Computed values

* Ti4Fe2As3, thin film exposing the (010) face, film thickness ca. 11 Å, Miller–Bravais indices {10-10} in the hexagonal parent, Nb substitution at the outermost Ti positions: HSE06 magnetic moment 0.44 μB/atom
* ScAg2Zn [P4mm]: r2SCAN lattice constant a 3.324 Å, lattice constant c 6.425 Å
* Cs2Cd2Br5Cl [I4/mmm]: LAK calculated band gap 1.80 eV
* Al3B2As5 [I-4m2, no. 119], (100) facet, 7.4 Å thick film: r2SCAN ionization potential 4.96 eV
* IrCo3Ni2 [P3m1, no. 156], (11-20) facet, 6.4 Å thick film: r2SCAN (remark: doubtful: it includes the strain energy of another functional's geometry) surface energy 2.43 J/m2
* ScPdIn2 [C2/m, no. 12], (110) facet, 6.7 Å thick film: HSE12 (remark: doubtful) density of states within about 0.2 eV of the Fermi level 0.590 states/eV per atom
* BNbO4 [F-43m, no. 216], (110) facet, 8.1 Å thick film: HISS+SOC electron affinity 4.97 eV
* In6As5P [P31m]: PBEsol longitudinal speed of sound in a polycrystal 4.100 km/s, transverse speed of sound in a polycrystal 2.188 km/s, elastic Debye temperature 240.3 K